Formula  Space group  Theory  Remark  Mn2V2O7–Mn2Nb2O7 mixing energy (C2/m endmembers as reference) [meV/atom]
Mn2NbVO7  Cm  r²SCAN+rVV10  doubtful: it includes the strain energy of another functional's geometry  -0.579